First-principles data

ScZr2 in P6/mmm / DFT-PBEsol / net magnetic moment μ: 0.00 Bohr magnetons per atom
barium arsenide (Ba<sub>4</sub>As<sub>3</sub>) in #220 / r2SCAN+rVV10 / net magnetic moment μ: 0.05 Bohr magnetons per atom
SnGeSb<sub>2</sub>Te<sub>2</sub> in #156 / r2SCAN+rVV10 / net magnetic moment μ: 0.00 Bohr magnetons per atom
scandium selenide (ScSe<sub>2</sub>) in #12 / r2SCAN0 / net magnetic moment μ: 0.00 Bohr magnetons per atom
MgAlAsSe in R3m / r2SCAN+rVV10 / net magnetic moment μ: 0.00 Bohr magnetons per atom
La3SiO in Pnma / DFT-r2SCAN (remark: the magnetic order is undecided) / net magnetic moment μ: 0.18 Bohr magnetons per atom
indium niobium oxide (InNbO<sub>3</sub>) in #221 / DFT-r2SCAN / net magnetic moment μ: 0.00 Bohr magnetons per atom
strontium platinum oxide (SrPt<sub>3</sub>O<sub>4</sub>) in #223 / DFT-r2SCAN / net magnetic moment μ: 0.00 Bohr magnetons per atom
Be4Si3S10 in C222 / r2SCAN+rVV10 / net magnetic moment μ: 0.00 Bohr magnetons per atom
Pd3SnO8 in C2/m / DFT-r2SCAN / net magnetic moment μ: 0.00 Bohr magnetons per atom
Rb<sub>2</sub>Nb<sub>3</sub>W<sub>3</sub>O<sub>14</sub>F<sub>4</sub> in #25 / optB86b-vdW / net magnetic moment μ: 0.00 Bohr magnetons per atom
orthorhombic LaCrO3 in No. 62 / DFT-r2SCAN / net magnetic moment μ: 0.00 Bohr magnetons per atom
silver mercury gallium sulfide (AgHg<sub>2</sub>GaS<sub>4</sub>) in #121 / DFT-r2SCAN / net magnetic moment μ: 0.00 Bohr magnetons per atom
scandium sulfide (ScS) in #194 / r2SCAN+rVV10 / net magnetic moment μ: 0.00 Bohr magnetons per atom
aluminum iridium selenide (AlIrSe<sub>3</sub>) in #62 / r2SCAN+rVV10 / net magnetic moment μ: 0.00 Bohr magnetons per atom
LiFe2CrV2O8 in P43212 / r2SCAN+U / net magnetic moment μ: 0.21 Bohr magnetons per atom
Zr<sub>2</sub>Rh intermetallic in #139 / DFT-PBEsol / net magnetic moment μ: 0.00 Bohr magnetons per atom
gadolinium copper oxide (Gd<sub>2</sub>Cu<sub>2</sub>O<sub>5</sub>) in #55 / DFT-r2SCAN / net magnetic moment μ: 0.00 Bohr magnetons per atom
CsAgGe<sub>2</sub>Cl<sub>6</sub> in #205 / DFT-r2SCAN / net magnetic moment μ: 0.00 Bohr magnetons per atom
LaBN<sub>2</sub> in #4 / DFT-r2SCAN / net magnetic moment μ: 0.00 Bohr magnetons per atom
TiPd<sub>5</sub>Hg<sub>2</sub> intermetallic in #71 / DFT-r2SCAN (remark: the magnetic order is undecided) / net magnetic moment μ: 0.05 Bohr magnetons per atom
BiMnO(PO<sub>4</sub>) in #2 / r2SCAN+U / net magnetic moment μ: 0.00 Bohr magnetons per atom
tantalum silicide (TaSi<sub>2</sub>) in #139 / DFT-PBEsol / net magnetic moment μ: 0.00 Bohr magnetons per atom
SbICl<sub>2</sub> in #11 / HSE06+D3 / net magnetic moment μ: 0.00 Bohr magnetons per atom